clean W(110) vs. a-Si3N4 bearing 4.3 NH2/nm² and 4.3 NH/nm², initial uptake of HfCl4 after the inhibitor hexafluoroacetylacetone (enol) (100 Pa; a layer with a one-molecule gap in each cell wherever it stays), precursor partial pressure 10 Pa | transition-state theory on rev-vdW-DF2//r2SCAN+rVV10 (no better than guessing on published processes) (remark: this method missed its lab check on sticking probabilities; first steps on ideal surfaces, not a film's selectivity; one patch of a glass that a learned potential made; the slab has a lower form; this approach missed its lab check on selectivity; uptake on Si3N4 may be too high; uptake on W(110) may be too high) | decadic logarithm of the uptake rate ratio r(W(110))/r(Si3N4) at 150 °C: 0.0 | decadic logarithm of the uptake rate ratio r(W(110))/r(Si3N4) at 350 °C: 2.3
titanium nitride (TiN), vacancy–carbon defect pair (V_N–C_N), lowest-energy structure on the migration pathway | PBEsol (remark: a rival form or path lies close; not checked against measurements) | Ω_rel: 0.8 Å³
orthorhombic Pca2_1 Hf0.5Zr0.5O2 with La and Al on 6.25% and 6.25% of the cation sites and compensating V_O on 3.12% of the O sites, fully relaxed, one Hf14Zr14La2Al2O62 SQS, uniform switching through the tetragonal P4_2/nmc structure | r2SCAN+rVV10 (remark: not checked against measurements; the polar phase is strongly distorted; the tetragonal structure is distorted; the reversed state isn't stable) | Eb to reach the tetragonal phase: 7.5 meV per formula unit
Cu(111) (bare) vs. AlN(0001) (top Al atoms: 75% NH2, 25% NH3), initial uptake of HfCl4 after the inhibitor acetic acid (100 Pa; a layer with a one-molecule gap in each cell wherever it stays), precursor partial pressure 10 Pa | transition-state theory on rev-vdW-DF2//r2SCAN+rVV10 (no better than guessing on published processes) (remark: this method missed its lab check on sticking probabilities; first steps on ideal surfaces, not a film's selectivity; this approach missed its lab check on selectivity; uptake on Cu(111) is rough) | decadic logarithm of the uptake rate ratio r(Cu(111))/r(AlN) at 150 °C: 0.8 | decadic logarithm of the uptake rate ratio r(Cu(111))/r(AlN) at 250 °C: 1.6